compound, symmetry, system, theory, remark, result
monoclinic hafnium oxide, P2₁/c, "Co interstitial defect, charge +1, spin 1, about Ci symmetry, nucleus: Hf with 7 O at 2.04 to 2.24 Å, 3.79 Å from the atom with the most spin, mean of 2 alike", PBEsol on HSE06 geometries, hardly checked against measurements for such a metal; the isotropic part lacks core polarization, Hf-177 isotropic HFCC 0.36 MHz; axial hyperfine constant b of hafnium-177 with A∥ = a + 2b 0.23 MHz
bare Si(001)(2×1) in a four-dimer periodic model, -, "reaction SiH2Cl2(g) → SiH2Cl* + Cl* (dissociative adsorption; the two halves go to facing atoms of two dimer rows) at whichever two nearby dimer atoms give the lowest path (bare Si and bare Si), slab model with a 1.18 nm² lateral cell", rev-vdW-DF2//r2SCAN+rVV10, not checked against measurements, "E_ads before reaction (negative = bound) -0.43 eV; product energy referenced to the separated reactants, at the energetically preferred site found -2.21 eV"
cubic AgCdSb, F4̄3m, after r2SCAN structural relaxation, DFT-PBEsol, "without dispersion, so weakly bound layers or chains may lie too far apart", average carrier speed at the Fermi level 9.35 ×10⁵ m/s
gaseous NI2, -, -, PBE0-D3(BJ), -, molecular dipole moment 1.09 D; orbital energy of the HOMO -7.23 eV; theoretical frontier orbital energy gap 3.63 eV; ZPE 7.4 kJ/mol; S⦵(298 K) 310 J/(mol K); harmonic wavenumber of the most intense infrared absorption 620 1/cm